Calculated properties

TiAl3-type Pd3In [I4/mmm] by PET-OMat-S (machine-learned potential) => atomic volume 16.4 Å3/atom